compound & space group & case & method & magnetic moment of Fe [μB] & relaxation volume [Å³] & shortest Fe-Hf distance [Å] \\
\hline
Hf & P63/mmc & Fe_{i} & r²SCAN & 0 & 14.7 & 2.38 \\